{"compound": "CoNi", "system": "(001)-oriented slab, about 8 Å thick ({10-11} on the underlying hexagonal axes), with Mn for the outermost Co", "method": "vdW-DF", "electron work function [eV]": 4.65}
{"compound": "ScSbTe", "space_group": "I4/mmm", "system": "(100) surface, 10.3 Å film", "method": "WC", "remark": "doubtful", "electron work function [eV]": 4.54}
{"compound": "(010) Zn2SnAs3 surface", "space_group": "Cc", "system": "18.3 Å film", "method": "HSE06", "electron work function [eV]": 5.60}
{"compound": "(110) CsCl-type CaHg surface", "system": "15.8 Å film", "method": "rev-vdW-DF2", "electron work function [eV]": 3.31}